KRbMnF5 in Pmmm
functional: B3PW91
remark: doubtful: it includes the strain energy of another functional's geometry
energy of mixing from Rb2MnF5 and K2MnF5 in the P4/mmm structure: -0.375 meV/atom